Interstitial C in HfZr2C3 (P-3m1) was studied in r²SCAN, where its binding energy of one added C atom equals -3.47 eV, its volume that one added C atom takes up equals 10.1 Å³ and its change of the cell's net moment with one C atom added equals 0.00 μB. Interstitial C in Sc5TaN6 (C2/m) was studied in r²SCAN, where its binding energy of one added C atom equals -4.12 eV, its volume that one added C atom takes up equals 12.7 Å³ and its change of the cell's net moment with one C atom added equals 0.00 μB. Within r²SCAN, the C_i defect in Al3C4Hf2 (P6_3/mmc) is found to have a binding energy of one added C atom of -3.36 eV, a volume that one added C atom takes up of 11.7 Å³ and a change of the cell's net moment with one C atom added of 0.00 μB. Within r²SCAN, interstitial C in Nb3N (Pnma) is found to have a binding energy of one added C atom of 0.79 eV, a volume that one added C atom takes up of 3.2 Å³ and a change of the cell's net moment with one C atom added of 0.00 μB.